SrGe(BO3)2 (space group P21/c), start: r²SCAN by G₀W₀@r²SCAN → lowest direct r2SCAN+G0W0 bandgap 7.63 eV, difference between the direct and fundamental band gaps (G0W0 from r2SCAN) 0.01 eV